First-principles data

Task: estimate the HSE result for β-PbO$_2$ in #136.
Answer: computed band gap 0.3 eV
Experimentally, it has an optical gap of 1.7 eV (β).

Task: estimate the r²SCAN result for FeNi$_6$Ga in #123.
Answer: computed band gap 0.0 eV